Formula, Case, Functional, Remark, Result
"Pca2₁ HfO2 with 3.12% Ca on cation sites, compensated by vacancies on 1.56% of O sites", "(001) film at +1% biaxial strain, one quasi-random Hf31CaO63 cell, uniform polarization reversal with oxygen crossing the cation planes, through Pbcm", r2SCAN meta-GGA, not checked against measurements, "switching barrier 182.4 meV per formula unit; energy of the reversed state relative to the start, with the dopants left in place -0.1 meV per formula unit; spontaneous polarization (half the charge switched along c) 68.9 μC/cm²"
amorphous InGaZnO4 of low density (5.53 g/cm³), "O atom (bonded to 2 In and 1 Ga; 3.09 Å from the defect) at an O vacancy (charge 0; the missing O was bonded to 1 In, 1 Ga and 2 Zn; nearest metals Ga at 1.6 Å, Zn at 1.8 Å, In at 2.2 Å, Zn at 2.6 Å and Ga at 3.5 Å)", HSE06 on r²SCAN geometries, such values missed their lab check; a learned potential made the glass, quadrupole coupling C_Q of ¹⁷O 3.58 MHz